DFT results

CaSn$_2$Se$_3$ [C2/m], point defect Cu$_{\mathrm{Ca}}$, 1 of 5 replaced by PBEsol => cell length a 7.192 angstrom, lattice constant b 12.59 angstrom, c lattice constant 4.152 angstrom, relative change in volume per atom -2.148 %
kesterite-type Cu$_2$ZnSnS$_4$, point defect Bi$_{\mathrm{Cu}}$ (site 1 of 2), 1 of 10 replaced by r²SCAN => cell length a 5.494 angstrom, c lattice constant 11.01 angstrom, mean dopant-site bond length (CN = 4) 2.702 angstrom, relative change in volume per atom 4.809 %
SnB$_2$O$_3$F$_2$ [Cm] by r2SCAN+rVV10 => cell length a 4.498 angstrom, lattice constant b 7.791 angstrom, c lattice constant 4.638 angstrom, theoretical density 4.624 g/cm3, mean nearest-neighbor separation 1.555 angstrom, mean Sn–neighbor distance (3 nearest neighbors) 2.285 angstrom
TaWMoP$_3$ [R3], point defect Ti$_{\mathrm{Ta}}$, 1 of 4 replaced by r²SCAN => cell length a 5.647 angstrom, c lattice constant 9.654 angstrom, mean dopant-site bond length (CN = 6) 2.461 angstrom, relative change in volume per atom -0.402 %
Cu3Au-type TiIr$_3$, point defect Y$_{\mathrm{Ti}}$, 1 of 8 replaced by r²SCAN => cell length a 3.881 angstrom, mean dopant-site bond length (CN = 12) 2.824 angstrom, relative change in volume per atom 1.799 %
W, point defect Gd$_{\mathrm{W}}$, 1 of 32 replaced by PBEsol => cell length a 3.168 angstrom, mean dopant-site bond length (CN = 8) 2.797 angstrom, relative change in volume per atom 1.278 %
Ba2ZrCrO6 [Fm-3m] by r²SCAN => cell length a 8.102 angstrom
Nb$_2$WMo$_2$S$_{10}$, vanadium substituting for Mo (site 2 of 2) in a sheet, 1 of 4 replaced by r²SCAN => cell length a 3.262 angstrom, lattice constant b 28.25 angstrom, thickness between the outermost atoms 3.157 angstrom, mean dopant-site bond length (CN = 6) 2.378 angstrom, change in the in-plane area per atom -0.310 %